First-principles data

With r²SCAN on r²SCAN+rVV10 geometries, we obtain for reacted Mo(CO)6 (split into C5MoO5 (on Pt) and CO (on Pt)) on bare Pt(111) (coverage 0.94 per nm²) (remark: other products may be lower) a work function of the adsorbate-covered surface of 5.85 eV.